DFT results

With r²SCAN+rVV10, we obtain for IrBiS (P213, No. 198) a theoretical band gap of 0.95 eV. Calculations on CuScO2 (C2/m, No. 12) with HSEsol yield a theoretical band gap of 3.58 eV. As measured, CuScO2 (phase not stated) has an optical gap of 3.3 eV. Calculations on MgTe (F-43m, No. 216) with vdW-DF2 yield a theoretical band gap of 2.17 eV. Experimentally, it has a band gap of 3.4 eV (zincblende, direct, low temperature). Calculations on BiFeO3 (R-3c, No. 167) with AM05+U yield a theoretical band gap of 1.46 eV. With evGW@r²SCAN, we obtain for K2NiF4-type Ba2ZrO4 ((001) in-plane biaxial strain of -3%) a theoretical band gap of 5.14 eV. With HSE06, we obtain for NiPtAg2O4 (P2/m, No. 10) a theoretical band gap of 1.88 eV. With HSE06+D3(BJ), we obtain for Lu2PbI2 (R-3m, No. 166) ((0001) in-plane biaxial strain of -2.25%) (remark: doubtful: the gap is so narrow that the bands may be crossed or inverted) a theoretical band gap of 0.06 eV. Calculations on Co2PdSi2 (P4/mbm, No. 127) with PBEsol yield a theoretical band gap of 0.00 eV.